DFT results

| crystal | symmetry | theory | crystallographic density Dx [g/cc] | ⟨dNN⟩ [Å] | length of lattice vector a [Å] | unit-cell edge length c [Å] | average of the 6 shortest interatomic distances from the Zr site [Å] | experiment |
|---|---|---|---|---|---|---|---|---|
| ZrN | P63/mmc | GGA-PBEsol | 7.128 | 2.310 | 3.166 | 5.647 | 2.310 | ZrN (Fm-3m): density = 7.29 g/cm³ (theoretical pore-free density) |